{"compound": "WC", "space_group": "P-6m2", "system": "F migration by the interstitial mechanism, on the way F takes a site of C and pushes that atom out, at the highest saddle for diffusion in three dimensions, F next to 4 W and 3 C, host C displaced off the lattice sites", "method": "r²SCAN", "vibrational energy ħω of F in the fixed host (lower of two modes across the path) [meV]": 62, "vibrational energy ħω of F in the fixed host (higher of two modes across the path) [meV]": 93}